DFT results

formula & space group & case & measured & functional & result \\
\hline
Zr2HgN & P63/mmc & - & - & r2SCAN & cell volume per atom 17.3 Å³/atom \\
HfZr5N5 & C2/m & - & - & r2SCAN & elongation of the Wulff shape 1; equilibrium morphology flatness 1.001; largest {hkl} Wulff area fraction 33 %; area-averaged γ of the equilibrium crystal shape (ECS) 1.67 J/m2; energy of formation for a particle 5 nanometres in size -1.588 eV atom⁻¹; sphericity of the Wulff shape 0.82 \\
tetragonal TlAgZn$_{2}$S$_{4}$ & I$\bar{4}$2m, No. 121 & - & - & r2SCAN & magnetic moment 0.00 μB/atom \\
Sc3Se & Pnma & (021) surface & - & r2SCAN & surface energy 1.13 J/m2 \\
hexagonal Co$_{3}$Ga & P6$_{3}$/mmc, No. 194 & - & - & r2SCAN & highest magnetic moment on any atom 1.77 μB; saturation magnetization 1.27 T; Fermi-level spin polarization magnitude 73 % \\
rhombohedral Ag$_{3}$AsSe$_{3}$ & R3c, No. 161 & - & - & HSE06 & theoretical direct gap E$_{g}$^dir 1.78 eV \\
orthorhombic SrSnO$_{3}$ & Pnma, No. 62 & - & density 6.56 g/cm³ (orthorhombic, powder, X-ray density) & r2SCAN & mass density 6.37 g cm⁻³; decomposition energy (negative if stable) -39 meV per atom; atomization energy per atom 5.20 eV atom⁻¹ \\
ScCo2B2 & I4/mmm & - & - & r2SCAN & modulus of rigidity 139 GPa; Young's modulus of elasticity 334 GPa \\
monoclinic LaBi$_{3}$Ti$_{3}$O$_{12}$ & Pc, No. 7 & - & - & r2SCAN+rVV10 & mass density 7.64 g cm⁻³; decomposition energy (negative if stable) -3 meV per atom; atomization energy per atom 5.92 eV atom⁻¹ \\
trigonal Sr$_{3}$Ga$_{3}$NbSi$_{2}$O$_{14}$ & P321, No. 150 & - & - & r2SCAN & formation enthalpy -2.89 eV atom⁻¹ \\
tetragonal CuGa$_{2}$AsTe$_{2}$ & I$\bar{4}$m2, No. 119 & - & - & r2SCAN+rVV10 & modulus of rigidity 33 GPa; Young's modulus of elasticity 84 GPa \\
orthorhombic AgPS & Pnma, No. 62 & (100) slab & - & the study of adsorption in HSE06 (starting from r2SCAN's structures) & adsorption energy E$_{ads}$ of O at the HSE06 level 0.91 eV; adsorption energy E$_{ads}$ of S at the HSE06 level 0.71 eV; E$_{ads}$(O) − E$_{ads}$(S) (HSE06) 0.20 eV \\